{"compound": "one Al atom in Pt(111) (substitutional site, top surface layer)", "method": "rev-vdW-DF2", "Δz of Al from the topmost clean-surface atoms (positive outward) [angstrom]": -0.11, "deviation of the aluminum atom from the regular lattice position [angstrom]": 0.11, "closest aluminum–platinum contact distance [angstrom]": 2.68, "Al Bader charge [e]": 1.85, "maximum displacement of the host atoms [angstrom]": 0.04}
{"compound": "isolated neutral C–Ge atom pair", "system": "lowest electronic state found, the interaction energy over the bare nuclei's repulsion", "method": "scalar-relativistic r²SCAN", "remark": "not checked against measurements", "Coulomb screening function at an internuclear distance of 0.125 Å": 0.416, "Coulomb screening function at an internuclear distance of 0.15 Å": 0.360, "Coulomb screening function at an internuclear distance of 0.2 Å": 0.272, "Coulomb screening function at an internuclear distance of 0.25 Å": 0.212, "Coulomb screening function at an internuclear distance of 0.3 Å": 0.171, "Coulomb screening function at an internuclear distance of 0.35 Å": 0.141}